Computed values

We ran r2SCAN+U on clinopyroxene SrMnGe$_{2}$O$_{6}$ (300 K) and found that its κ$_{lat}$ is 4.5 W/m-K, its isotopically pure κ$_{ph}$ is 4.6 W/m-K, its lattice thermal conductivity at a grain size of 100 nm is 3.2 W/m-K, its lattice thermal diffusivity α$_{L}$ is 1.9 mm²/s, its ρc_v is 2.42 MJ/(m³ K) and its anharmonic linewidth/frequency (heat-capacity-weighted, %) is 2.0.

When CaCu(SeO3)2 [C2/c] (at 300 K) is calculated with DFT (r2SCAN), the κ$_{L}$,a is 2.5 W/m-K, the b-direction phonon thermal conductivity k$_{ph}$ is 4.4 W/m-K and the lattice thermal conductivity κ$_{l}$ in the c direction is 3.2 W/m-K.

When CaMg$_{2}$Ga$_{2}$N$_{4}$ [Cm, No. 8] (300 K) is calculated with DFT (r2SCAN), the κ$_{L}$,a is 7.2 W/m-K, the b-direction phonon thermal conductivity k$_{ph}$ is 14 W/m-K and the lattice thermal conductivity κ$_{l}$ in the c direction is 7.9 W/m-K.

We ran r2SCAN+rVV10 on TlAgUSe$_{3}$ [Cmcm, No. 63] (300 K) and found that its κ$_{L}$,a is 0.99 W/m-K, its b-direction phonon thermal conductivity k$_{ph}$ is 0.30 W/m-K and its lattice thermal conductivity κ$_{l}$ in the c direction is 0.67 W/m-K.

When calcium ferrite-type MgAl$_{2}$O$_{4}$ (300 K) is calculated with DFT (r2SCAN), the κ$_{lat}$ is 9.7 W/m-K, the isotopically pure κ$_{ph}$ is 9.7 W/m-K, the lattice thermal conductivity at a grain size of 100 nm is 7.8 W/m-K, the lattice thermal diffusivity α$_{L}$ is 3.0 mm²/s, the ρc_v is 3.26 MJ/(m³ K) and the anharmonic linewidth/frequency (heat-capacity-weighted, %) is 1.9. Measurements on MgAl2O4 (Fd-3m) find a thermal conductivity of 15 W/(m K) (ceramic).

When SrAc2H4S2 [I4/mmm] (at 600 K) is calculated with DFT (r2SCAN), the κ$_{lat}$ is 3.4 W/m-K, the isotopically pure κ$_{ph}$ is 3.4 W/m-K, the lattice thermal conductivity at a grain size of 100 nm is 2.5 W/m-K, the lattice thermal diffusivity α$_{L}$ is 1.8 mm²/s, the ρc_v is 1.89 MJ/(m³ K) and the anharmonic linewidth/frequency (heat-capacity-weighted, %) is 7.2.

When GdBi$_{2}$O$_{4}$Cl [P4/mmm, No. 123] (300 K) is calculated with DFT (r2SCAN), the κ$_{lat}$ is 6.1 W/m-K, the isotopically pure κ$_{ph}$ is 6.1 W/m-K, the lattice thermal conductivity at a grain size of 100 nm is 4.7 W/m-K, the lattice thermal diffusivity α$_{L}$ is 2.9 mm²/s, the ρc_v is 2.09 MJ/(m³ K) and the anharmonic linewidth/frequency (heat-capacity-weighted, %) is 2.9.

When antiperovskite Ca$_{3}$BiN (600 K) is calculated with DFT (r2SCAN), the κ$_{lat}$ is 2.5 W/m-K, the isotopically pure κ$_{ph}$ is 2.6 W/m-K, the lattice thermal conductivity at a grain size of 100 nm is 2.1 W/m-K, the lattice thermal diffusivity α$_{L}$ is 1.5 mm²/s, the ρc_v is 1.74 MJ/(m³ K) and the anharmonic linewidth/frequency (heat-capacity-weighted, %) is 4.7.

When SrCu$_{3}$O$_{4}$ [Cmmm, No. 65] (300 K) is calculated with DFT (r2SCAN), the κ$_{lat}$ is 6.7 W/m-K, the isotopically pure κ$_{ph}$ is 6.8 W/m-K, the lattice thermal conductivity at a grain size of 100 nm is 5.0 W/m-K, the lattice thermal diffusivity α$_{L}$ is 2.6 mm²/s, the ρc_v is 2.58 MJ/(m³ K) and the anharmonic linewidth/frequency (heat-capacity-weighted, %) is 2.7.

When CdHPO3 [R-3] (at 300 K) is calculated with DFT (r2SCAN), the κ$_{lat}$ is 1.9 W/m-K, the isotopically pure κ$_{ph}$ is 1.9 W/m-K, the lattice thermal conductivity at a grain size of 100 nm is 1.5 W/m-K, the lattice thermal diffusivity α$_{L}$ is 0.93 mm²/s, the ρc_v is 2.07 MJ/(m³ K) and the anharmonic linewidth/frequency (heat-capacity-weighted, %) is 3.4.

We ran r2SCAN+U on epsilon-Fe$_{2}$O$_{3}$ (600 K) and found that its κ$_{L}$,a is 2.8 W/m-K, its b-direction phonon thermal conductivity k$_{ph}$ is 2.2 W/m-K and its lattice thermal conductivity κ$_{l}$ in the c direction is 1.9 W/m-K.

We ran DFT (r2SCAN) on La$_{4}$Ti$_{3}$O$_{12}$ [R$\bar{3}$, No. 148] (300 K) and found that its κ$_{L}$,a is 2.9 W/m-K, its b-direction phonon thermal conductivity k$_{ph}$ is 2.9 W/m-K and its lattice thermal conductivity κ$_{l}$ in the c direction is 2.6 W/m-K.

When YSb$_{3}$O$_{9}$ [P2$_{1}$/m, No. 11] (300 K) is calculated with DFT (r2SCAN), the κ$_{lat}$ is 13 W/m-K, the isotopically pure κ$_{ph}$ is 13 W/m-K, the lattice thermal conductivity at a grain size of 100 nm is 7.4 W/m-K, the lattice thermal diffusivity α$_{L}$ is 5.2 mm²/s, the ρc_v is 2.49 MJ/(m³ K) and the anharmonic linewidth/frequency (heat-capacity-weighted, %) is 1.1.

When SrGeRuO5 [C2/c] (at 300 K) is calculated with DFT (r2SCAN), the κ$_{L}$,a is 5.8 W/m-K, the b-direction phonon thermal conductivity k$_{ph}$ is 4.7 W/m-K and the lattice thermal conductivity κ$_{l}$ in the c direction is 4.9 W/m-K.

We ran r2SCAN+rVV10 on KYTe$_{2}$ [R$\bar{3}$m, No. 166] (300 K) and found that its κ$_{lat}$ is 3.6 W/m-K, its isotopically pure κ$_{ph}$ is 3.7 W/m-K, its lattice thermal conductivity at a grain size of 100 nm is 2.9 W/m-K, its lattice thermal diffusivity α$_{L}$ is 3.1 mm²/s, its ρc_v is 1.16 MJ/(m³ K) and its anharmonic linewidth/frequency (heat-capacity-weighted, %) is 1.3.

We ran DFT (r2SCAN) on tau7-Fe$_{2}$Al$_{3}$Si$_{3}$ (300 K) (remark: metallic, and in good metals electrons carry most of the heat; the lattice part leaves out scattering by electrons, so may be too high) and found that its κ$_{lat}$ is 2.5 W/m-K, its isotopically pure κ$_{ph}$ is 2.5 W/m-K, its lattice thermal conductivity at a grain size of 100 nm is 2.0 W/m-K, its lattice thermal diffusivity α$_{L}$ is 0.92 mm²/s, its ρc_v is 2.70 MJ/(m³ K) and its anharmonic linewidth/frequency (heat-capacity-weighted, %) is 2.6.

When AlCrW$_{2}$O$_{8}$ [P2/c, No. 13] (600 K) is calculated with r2SCAN+U, the κ$_{lat}$ is 4.6 W/m-K, the isotopically pure κ$_{ph}$ is 4.6 W/m-K, the lattice thermal conductivity at a grain size of 100 nm is 3.6 W/m-K, the lattice thermal diffusivity α$_{L}$ is 1.3 mm²/s, the ρc_v is 3.66 MJ/(m³ K) and the anharmonic linewidth/frequency (heat-capacity-weighted, %) is 2.9.

We ran r2SCAN+U on hexagonal Rb$_{2}$MnF$_{6}$ (300 K) and found that its κ$_{lat}$ is 0.78 W/m-K, its isotopically pure κ$_{ph}$ is 0.78 W/m-K, its lattice thermal conductivity at a grain size of 100 nm is 0.73 W/m-K, its lattice thermal diffusivity α$_{L}$ is 0.36 mm²/s, its ρc_v is 2.17 MJ/(m³ K) and its anharmonic linewidth/frequency (heat-capacity-weighted, %) is 6.0.

We ran DFT (r2SCAN) on double perovskite LiPr$_{2}$OsO$_{6}$ (300 K) and found that its κ$_{lat}$ is 3.7 W/m-K, its isotopically pure κ$_{ph}$ is 3.7 W/m-K, its lattice thermal conductivity at a grain size of 100 nm is 2.6 W/m-K, its lattice thermal diffusivity α$_{L}$ is 1.4 mm²/s, its ρc_v is 2.67 MJ/(m³ K) and its anharmonic linewidth/frequency (heat-capacity-weighted, %) is 3.2.

When ScFe2Si2 [Pbcm] (at 300 K) is calculated with DFT (r2SCAN), the κ$_{lat}$ is 16 W/m-K, the isotopically pure κ$_{ph}$ is 16 W/m-K, the lattice thermal conductivity at a grain size of 100 nm is 10 W/m-K, the lattice thermal diffusivity α$_{L}$ is 5.8 mm²/s, the ρc_v is 2.71 MJ/(m³ K) and the anharmonic linewidth/frequency (heat-capacity-weighted, %) is 0.52.

We ran DFT (r2SCAN) on tetragonal Fe$_{3}$B [I$\bar{4}$, No. 82] (300 K) (remark: metallic, and in good metals electrons carry most of the heat; the lattice part leaves out scattering by electrons, so may be too high) and found that its κ$_{L}$,a is 9.6 W/m-K, its b-direction phonon thermal conductivity k$_{ph}$ is 9.6 W/m-K and its lattice thermal conductivity κ$_{l}$ in the c direction is 11 W/m-K.

We ran DFT (r2SCAN) on YbTaO4 [P2/c] (at 300 K) and found that its κ$_{lat}$ is 6.2 W/m-K, its isotopically pure κ$_{ph}$ is 6.2 W/m-K, its lattice thermal conductivity at a grain size of 100 nm is 4.4 W/m-K, its lattice thermal diffusivity α$_{L}$ is 2.3 mm²/s, its ρc_v is 2.66 MJ/(m³ K) and its anharmonic linewidth/frequency (heat-capacity-weighted, %) is 2.0.

When Ba$_{4}$Mn$_{3}$ScO$_{12}$ [R$\bar{3}$m, No. 166] (300 K) is calculated with r2SCAN+U, the κ$_{L}$,a is 3.9 W/m-K, the b-direction phonon thermal conductivity k$_{ph}$ is 3.9 W/m-K and the lattice thermal conductivity κ$_{l}$ in the c direction is 4.6 W/m-K.

We ran r2SCAN+rVV10 on ScOBr [Pmmn] (at 300 K) and found that its κ$_{L}$,a is 8.8 W/m-K, its b-direction phonon thermal conductivity k$_{ph}$ is 8.8 W/m-K and its lattice thermal conductivity κ$_{l}$ in the c direction is 0.62 W/m-K.